Simulation summary

Y$_{2}$CuIr [#123] by optB88-vdW → density of electronic states g(E) within roughly 0.4 eV on either side of the Fermi level 0.610 states/eV per atom
Zr$_{4}$BiAs$_{3}$Se$_{4}$ [#8] by AM05 → density of electronic states g(E) within roughly 0.4 eV on either side of the Fermi level 0.223 states/eV per atom
V$_{3}$C$_{2}$Si [#194], lattice parameters set to Ti$_{3}$C$_{2}$Si values by DFT (PBEsol) → density of electronic states g(E) within roughly 0.4 eV on either side of the Fermi level 0.841 states/eV per atom
Pt6SnPb5 [R32], -2.25% biaxial strain in the (0001) plane by rev-vdW-DF2 → density of electronic states g(E) within roughly 0.4 eV on either side of the Fermi level 0.475 states/eV per atom, strain energy per atom 12.09 meV per atom, average in-plane stress (tensile positive) -3.934 GPa
TiHf$_{2}$Ge$_{6}$ [#21] by r2SCAN meta-GGA → density of electronic states g(E) within roughly 0.4 eV on either side of the Fermi level 0.385 states/eV per atom, ω$_{max}$(Γ) of the simulation cell 260.0 cm-1
ScInTe2 [Cm] by DFT-LDA → density of electronic states g(E) within roughly 0.4 eV on either side of the Fermi level 0.259 states/eV per atom
Zr4V3CrGe4 [C2/m], at 5 GPa by optPBE-vdW → density of electronic states g(E) within roughly 0.4 eV on either side of the Fermi level 0.538 states/eV per atom
Nb$_{3}$WS$_{8}$ [#160] by rVV10 → density of electronic states g(E) within roughly 0.4 eV on either side of the Fermi level 0.623 states/eV per atom, G$_{H}$ 29.83 GPa, Hill Young's modulus E$_{H}$ 75.63 GPa, elastic constant C$_{11}$ 185.8 GPa, elastic constant C$_{12}$ 57.87 GPa, elastic constant C$_{13}$ 11.63 GPa